{"compound": "a-In-Ga-O (cation ratio In:Ga = 2:1)", "system": "Ga atom (bonded to 4 O; to 5 O without the defect; 2.92 Å from the defect) at interstitial H (charge +1; as a hydroxyl; nearest metals In at 2.5 Å, In at 2.6 Å, In at 2.8 Å, Ga at 2.9 Å and In at 3.0 Å)", "method": "r2SCAN", "remark": "such values missed their lab check; a learned potential made the glass; includes a lasting rearrangement of the glass", "⁷¹Ga C_Q [MHz]": -17.5, "η (EFG)": 0.57}
{"compound": "reduced-density amorphous InGaZnO4 (ρ = 5.53 g cm⁻³)", "system": "Ga atom (bonded to 4 O; 2.45 Å from the defect) at two interstitial H from a split H2 (charge 0; as one H on metal and a hydroxyl; the metals nearest to either H are Zn at 1.7 Å, Zn at 1.7 Å, Zn at 2.3 Å, Ga at 2.4 Å and Ga at 2.6 Å)", "method": "LAK on r²SCAN geometries", "remark": "such values missed their lab check; a learned potential made the glass", "⁷¹Ga C_Q [MHz]": -11.0}
{"compound": "non-crystalline In–Ga–Zn oxide with [In]:[Ga]:[Zn] = 3:1:1", "system": "Ga atom (bonded to 4 O; to 5 O without the defect; 3.85 Å from the defect) at an O vacancy (charge +2; the missing O was bonded to 2 In and 2 Zn; nearest metals In at 2.0 Å, In at 2.2 Å, Zn at 2.6 Å, Zn at 2.9 Å and Zn at 3.1 Å)", "method": "r2SCAN", "remark": "such values missed their lab check; a learned potential made the glass; includes a lasting rearrangement of the glass", "⁷¹Ga C_Q [MHz]": -30.1, "η (EFG)": 0.77}
{"compound": "a-Ga-Zn-O (cation ratio Ga:Zn = 1:1)", "system": "Ga atom (bonded to 4 O; 3.78 Å from the defect) at interstitial H (charge +1; as a hydroxyl; nearest metals Ga at 2.4 Å, Ga at 2.4 Å, Zn at 2.5 Å, Zn at 2.6 Å and Zn at 2.9 Å)", "method": "LAK on r²SCAN geometries", "remark": "such values missed their lab check; a learned potential made the glass", "⁷¹Ga C_Q [MHz]": 11.8}
{"compound": "a-Ga-Zn-O (cation ratio Ga:Zn = 5:1)", "system": "Ga atom (bonded to 4 O; 3.96 Å from the defect) at an O vacancy with one H 2.8 Å away (charge -1; as H on metal; the missing O was bonded to 3 Ga; the metals nearest to the vacant site are Ga at 1.5 Å, Ga at 1.6 Å, Ga at 2.3 Å, Ga at 2.9 Å and Ga at 3.1 Å)", "method": "r2SCAN", "remark": "such values missed their lab check; a learned potential made the glass; metals trap two of the electrons", "⁷¹Ga C_Q [MHz]": 8.3, "η (EFG)": 0.82}
{"compound": "amorphous Ga-Zn oxide (Ga:Zn = 2:1)", "system": "Ga atom (bonded to 4 O; 2.80 Å from the defect) at interstitial H (charge +1; as a hydroxyl; nearest metals Zn at 2.4 Å, Ga at 2.5 Å, Ga at 2.8 Å, Ga at 2.8 Å and Ga at 2.9 Å)", "method": "LAK on r²SCAN geometries", "remark": "such values missed their lab check; a learned potential made the glass; includes a lasting rearrangement of the glass", "⁷¹Ga C_Q [MHz]": 17.5}
{"compound": "a-In-Ga-O (cation ratio In:Ga = 1:2)", "system": "Ga atom (bonded to 5 O at 1.85 to 2.06 Å) (the higher in coupling of 2 such), quenched structure 5, no defects", "method": "r2SCAN", "remark": "such values missed their lab check; a learned potential made the glass", "⁷¹Ga C_Q [MHz]": 11.1, "η (EFG)": 0.86}
{"compound": "amorphous In-Ga-Zn oxide (In:Ga:Zn = 2:1:2)", "system": "Ga atom (bonded to 5 O at 1.88 to 2.02 Å), defect-free, quenched sample 6", "method": "HSE06 on r²SCAN geometries", "remark": "such values missed their lab check; a learned potential made the glass", "⁷¹Ga C_Q [MHz]": 28.5}
{"compound": "amorphous In-Ga-Zn oxide (In:Ga:Zn = 1:4:1)", "system": "Ga atom (bonded to 4 O at 1.83 to 1.89 Å) (the lower in coupling of 2 such), defect-free, quenched sample 4", "method": "HSE06 on r²SCAN geometries", "remark": "such values missed their lab check; a learned potential made the glass", "⁷¹Ga C_Q [MHz]": 12.4}
{"compound": "amorphous In-Ga-Zn oxide (In:Ga:Zn = 4:1:1)", "system": "Ga atom (bonded to 4 O; 3.86 Å from the defect) at an O vacancy holding one H (charge +1; as H on metal; the missing O was bonded to 3 In; nearest metals In at 2.1 Å, In at 2.2 Å, In at 2.9 Å, In at 3.7 Å and In at 3.7 Å)", "method": "r2SCAN", "remark": "such values missed their lab check; a learned potential made the glass", "⁷¹Ga C_Q [MHz]": 21.9, "η (EFG)": 0.56}
{"compound": "non-crystalline In–Ga–Zn oxide with [In]:[Ga]:[Zn] = 3:2:1", "system": "Ga atom (bonded to 5 O; 3.93 Å from the defect) at an O vacancy holding one H (charge +1; as H on metal; the missing O was bonded to 2 In and 2 Ga; nearest metals Ga at 1.8 Å, Ga at 2.1 Å, In at 2.5 Å, In at 2.6 Å and In at 3.6 Å)", "method": "HSE06 on r²SCAN geometries", "remark": "such values missed their lab check; a learned potential made the glass", "⁷¹Ga C_Q [MHz]": -6.8}
{"compound": "non-crystalline In–Ga–Zn oxide with [In]:[Ga]:[Zn] = 2:3:1", "system": "Ga atom (bonded to 4 O; to 5 O without the defect; 3.54 Å from the defect) at interstitial H (charge -1; as a hydroxyl; nearest metals Ga at 2.4 Å, Ga at 2.5 Å, In at 2.6 Å, Ga at 2.7 Å and In at 2.9 Å)", "method": "r2SCAN", "remark": "such values missed their lab check; a learned potential made the glass; it may ionize in a larger cell; metals trap two of the electrons, and in HSE06 such forms are almost never as stable as charge +1; the sign means little, as η is near 1", "⁷¹Ga C_Q [MHz]": 17.8, "η (EFG)": 0.98}